Computed values

| Formula | Symmetry | Case | Method | Remark | Result |
|---|---|---|---|---|---|
| BiSnCsBr6 | P312 | - | GGA-PBEsol | - | arithmetic mean of the Voigt and Reuss shear moduli 2.35 GPa; Hill-averaged Young's modulus 6.52 GPa; C11 17.12 GPa; C12 13.40 GPa; C13 7.68 GPa |
| NiFe2Rh6Ti3 | C2/m | - | r²SCAN | - | net magnetic moment μ 0.74 μ_B/atom |
| InAlAs2 | P3m1 | - | r2SCAN+D3(BJ)-ATM | - | volume per atom 25.3 Å³/atom |
| KSc2NbO6 | C2/m | - | SevenNet-0 (machine-learned potential) | without LO-TO splitting | highest-frequency Γ mode without LO–TO splitting 790 cm^-1 |
| Co3CeB2 | P6/mmm | biaxially strained by +2% in the (0001) plane | PBEsol+SOC | - | density of electronic states g(E) within roughly 0.2 eV on either side of the Fermi level 0.742 states/eV per atom |
| AuRuTa4 | P4/mmm | - | r²SCAN | - | crystal density 16.34 g/cc; average nearest-neighbor distance 2.823 angstrom; lattice parameter a 2.951 angstrom; lattice parameter c 11.93 angstrom; average distance from the Ta site to its first coordination shell 2.949 angstrom |
| NiBe2BaB2O6F2 | P-3 | - | HSE | - | maximum atom-resolved spin moment 1.750 μB |
| Sc3O4Br | P4/mmm | - | HSE | - | ΔEf -3.27 eV per atom |
| CuNi | P3m1 | at 4 GPa | GGA-PBEsol | - | density of electronic states g(E) within roughly 0.2 eV on either side of the Fermi level 1.130 states/eV per atom; average Fermi velocity 2.522 10⁵ m/s; spin polarization ratio near the Fermi energy -60.13 %; maximum atom-resolved spin moment 0.411 μB |
| In5P2Bi2Sb | C2 | biaxially strained by +1.5% in the (001) plane | r²SCAN | - | strain energy per atom 3.233 meV atom⁻¹; direction-averaged in-plane stress σip (positive for tension) 1.086 GPa |
| Sr2SnRuO6 | C2/m | - | GGA-PBEsol | - | net magnetic moment μ 0.20 μ_B/atom |
| NiPt5Sb | P4/mmm | - | PBEsol+DMFT | - | max. long-lived d moment (PM state) 0.514 μB; maximum instantaneous local moment of a d shell 1.059 μB; quasiparticle mass enhancement 1.440 |
| Cd3SbCl3 | Pm-3m | - | optB88-vdW | without LO-TO splitting | highest-frequency Γ mode without LO–TO splitting 168 cm^-1 |
| C7H6N4Se | P-1 | - | rVV10 | doubtful | hole effective mass (harmonic mean over directions) 2.232 m₀ |
| Sn3Cu5Ni4 | P3m1 | under biaxial strain of +1% in the (11-20) plane, other dimensions fixed | r²SCAN | - | average nearest-neighbor distance 2.572 angstrom; shortest bond length from Cu to its first coordination sphere 2.552 angstrom; maximum first-shell bond length around copper 2.985 angstrom |
| HgZn4SeTe4 | P1 | - | GGA-PBEsol | - | hole effective mass (harmonic mean over directions) 0.137 m₀ |
| Ag2Ni4Mg5Li7 | Cm | - | r2SCAN+SOC | - | calculated band gap Eg 0.00 eV |
| Ge4S2SeTe | R3m | ordered, space group R3m, 40% unlike pairs | PET-MAD-S 1.6 (machine-learned potential) | - | configurational energy relative to the ordered R3m structure containing 20% unlike pairs 1.894 meV atom⁻¹ |
| V2Fe2O7 | C2/c | - | PBEsol+DMFT | - | calculated band gap Eg 1.19 eV |
| MnNaCs2ClF5 | I4mm | - | HSE | - | crystal density 3.909 g/cc; average nearest-neighbor distance 2.276 angstrom; lattice parameter a 6.491 angstrom; lattice parameter c 9.563 angstrom; Mn-site bond length averaged over the 5 nearest neighbours 1.922 angstrom |
| ScTiMn4 | P4/mmm | - | GGA-PBEsol | - | net magnetic moment μ 0.23 μ_B/atom |
| tantalum diselenide | R3m | at 6 GPa | rVV10 | - | density of electronic states g(E) within roughly 0.2 eV on either side of the Fermi level 0.801 states/eV per atom; average Fermi velocity 2.810 10⁵ m/s; arithmetic mean of the Voigt and Reuss shear moduli 42.30 GPa; Hill-averaged Young's modulus 108.8 GPa; C11 183.2 GPa; C12 65.98 GPa |
| NiSrSb2O6 | R3 | - | PET-OMat-S (machine-learned potential) | - | bulk modulus B0 61 GPa |
| Al2Ti5C3 MAX phase | - | - | LAK | doubtful: it includes the strain energy of another functional's geometry | ΔEf -0.82 eV per atom |